Simulation summary

Within r2SCAN+rVV10, NbTeI₃(010) surface [P2/c] is found to have a surface energy σ of 0.14 J/m².
Within r2SCAN, Li₃CaHf₁₂N₁₆(100) surface [Im3̄m] is found to have a surface energy σ of 1.48 J/m².
double perovskite Sr₂TiMoO₆(111) surface [Fm3̄m] was studied in r2SCAN, where its surface energy σ equals 1.60 J/m².
Within r2SCAN, Ta₂N(201) surface [P4₂/mnm] is found to have a surface energy σ of 2.61 J/m².
The (201) surface of Ta6PtAl [Pm-3] was studied in r2SCAN, where its surface energy σ equals 2.62 J/m².
Within r2SCAN, LiAlSiTe₄(102) surface [Pm] (remark: may be polar) is found to have a surface energy σ of 0.23 J/m².
Within r2SCAN+rVV10, HgIn₂Te₂(101̄) surface [P2₁/m] (remark: perhaps lowered by a distortion) is found to have a surface energy σ of 0.37 J/m².
Within r2SCAN, NaPd₃Hg₅(0001) surface [P6/mmm] is found to have a surface energy σ of 0.42 J/m².
CaFeH₃(110) surface [Pm3̄m] was studied in r2SCAN, where its surface energy σ equals 1.24 J/m².
Within PBEsol, Ir₂Be₃(001) surface [I4/mmm] is found to have a surface energy σ of 1.63 J/m².
La₃Ti₂Ge₄N₁₁(111) surface [P4bm] was studied in r2SCAN (remark: may be polar), where its surface energy σ equals 1.46 J/m².
Within r2SCAN, the (131) surface of Ti3SnO [Cmcm] is found to have a surface energy σ of 1.44 J/m².
Within r2SCAN+rVV10, the (101) surface of CdIn [P4/mmm] is found to have a surface energy σ of 0.56 J/m².
The (01-1) surface of Sn(C2H6)(HF)2F2·2H2O [P1] was studied in r2SCAN+rVV10 (remark: perhaps lowered by a distortion), where its surface energy σ equals 0.16 J/m².
Within r2SCAN+rVV10, Cs₆AuCd(031) surface [Amm2] is found to have a surface energy σ of 0.12 J/m².
LiZr₃TaN₆(100) surface [Ia3̄] was studied in r2SCAN, where its surface energy σ equals 1.47 J/m².